When a bilayer of HfSSe (S-Hf-Se from the bottom) on HfSSe (Se-Hf-S from the bottom) in AcB BcA stacking (stacking listed bottom to top, anions in uppercase) is calculated with DFT-LDA (remark: not checked against measurements), the energy relative to AcB CaB stacking is 46.32 meV per unit cell and the distance from the top atomic plane of the lower layer to the bottom atomic plane of the upper layer is 3.372 angstrom.
We ran rev-vdW-DF2 on a bilayer of PtSSe (S-Pt-Se from the bottom) on PtSSe (Se-Pt-S from the bottom) in AcB BcA stacking (sites lettered from the bottom, anions in capitals) (remark: not checked against measurements; sensitive to the choice of valence shells) and found that its energy relative to AcB CaB stacking is 128.44 meV per unit cell and its distance from the top atomic plane of the lower layer to the bottom atomic plane of the upper layer is 3.613 angstrom.